DFT results

With PET-OMat-S (machine-learned potential), we obtain for tetragonal CaTiO$_3$ perovskite (under biaxial strain of -4.5% in the (001) plane) an energy relative to the unstrained structure of 47.92 meV/atom and a mean in-plane normal stress in the tension-positive convention of -16.00 GPa.
With AM05, we obtain for Cd2ZnSe2Te (I-4m2) a C$_{13}$ of 43.62 GPa, a C$_{33}$ of 61.87 GPa, a C$_{44}$ of 17.54 GPa, a VRH Poisson's ratio of 0.366, a longitudinal wave speed c$_L$ in a polycrystal of 3.513 km s⁻¹ and a transverse sound velocity v$_t$ of the polycrystalline aggregate of 1.613 km s⁻¹.
Calculations on Sn$_2$SeTe (Cm) (+1% uniaxial strain parallel to [100]) with B3LYP yield a calculated energy gap of 1.14 eV.
Calculations on Be$_4$Mg$_2$SeTe$_5$ (Cm) (at a pressure of 3 GPa) with DFT (PBEsol) (remark: doubtful) yield a m$_h$* (harmonic average over directions) of 0.377 m_0.
Calculations on Hf$_2$ZrSiSe$_8$ (P-42m) with r2SCAN meta-GGA yield a median optical excitation energy of 3.495 eV.
Calculations on wurtzite InSb (P6$_3$mc) with PET-OMat-S+D3(BJ) (machine-learned potential) yield a bulk modulus of 38 GPa. As measured, InSb (zincblende, F-43m) has a bulk modulus of 47 GPa.
Calculations on CoPtRu₂Si₅ (P3m1) with PET-OMat-S (machine-learned potential) yield a C$_{44}$ of 65.53 GPa, a VRH Poisson's ratio of 0.421, a longitudinal wave speed c$_L$ in a polycrystal of 5.266 km s⁻¹, a transverse sound velocity v$_t$ of the polycrystalline aggregate of 1.940 km s⁻¹ and a Debye characteristic temperature from elastic data of 266.9 K.
With DFT (PBEsol), we obtain for BaLaO (P4/nmm) (remark: doubtful: it relaxed to a cell whose proportions differ from the given one's by over 8%) a volume of 36.4 Å3/atom.
Calculations on PbZrP2O8 (C2/m) with SevenNet-0 (machine-learned potential) yield an arithmetic mean of the Voigt and Reuss shear moduli of 32.44 GPa, an E$_{VRH}$ of 81.94 GPa, a VRH Poisson's ratio of 0.263, a longitudinal wave speed c$_L$ in a polycrystal of 4.692 km s⁻¹, a transverse sound velocity v$_t$ of the polycrystalline aggregate of 2.661 km s⁻¹ and a Debye characteristic temperature from elastic data of 359.2 K.
Calculations on Pb$_3$CdSnS$_5$ (R3m) with MACE-MPA-0 (machine-learned potential) yield a bulk modulus of 54 GPa.
Calculations on tetragonal PtS (under biaxial strain of +0.75% in the (001) plane) with DFT (PBEsol) yield a lowest q = 0 optical phonon frequency ν$_{opt}$ (minus sign if imaginary) of 107.3 cm⁻¹.
With DFT-LDA, we obtain for ZnFe$_3$S$_4$ (P-43m) (remark: not the ground state; doubtful) a DOS within ~0.2 eV of E$_F$ of 0.931 states/eV per atom.